Computed values

Formula, Space group, Theory, Result
thorium nitride fluoride, R-3m, r2SCAN+D4, volumetric mass density 9.41 g cm⁻³; signed distance to the hull of all other phases (positive above) -120 meV per atom
VBa2NaO5, P2_1/m, r2SCAN meta-GGA, volumetric mass density 4.77 g cm⁻³; atomisation energy per atom 5.48 eV atom⁻¹
BiHoO3, R3c, r2SCAN meta-GGA, volumetric mass density 8.96 g cm⁻³; signed distance to the hull of all other phases (positive above) 56 meV per atom
CuLiO2, C2/m, r2SCAN meta-GGA, volumetric mass density 4.58 g cm⁻³; signed distance to the hull of all other phases (positive above) 26 meV per atom; atomisation energy per atom 4.04 eV atom⁻¹
Cu2SnO3, C2/m, r2SCAN meta-GGA, volumetric mass density 6.30 g cm⁻³; signed distance to the hull of all other phases (positive above) 120 meV per atom; atomisation energy per atom 4.33 eV atom⁻¹
RbSiHS, P2_1/m, r2SCAN meta-GGA, volumetric mass density 2.58 g cm⁻³; signed distance to the hull of all other phases (positive above) 29 meV per atom; atomisation energy per atom 3.42 eV atom⁻¹
BiZr4Y, Cmcm, r2SCAN meta-GGA, volumetric mass density 7.28 g cm⁻³; signed distance to the hull of all other phases (positive above) 29 meV per atom; atomisation energy per atom 5.21 eV atom⁻¹; N(EF) 0.73 per eV per atom
PbTl2Pd9, I4mm, r2SCAN meta-GGA, volumetric mass density 13.09 g cm⁻³; signed distance to the hull of all other phases (positive above) 11 meV per atom; atomisation energy per atom 3.92 eV atom⁻¹; N(EF) 0.21 per eV per atom